First-principles data

## (11-20) trigonal BaScIrO6 surface (space group P312, #149), film thickness 8.0 Å
r2SCAN results
magnetization M: 0.1 μB/atom

## monoclinic CuB2C8N8 (space group C2/m, #12), freestanding sheet, 2-layer stack
r²SCAN+D3(BJ)-ATM results
magnetization M: 0.1 μB/atom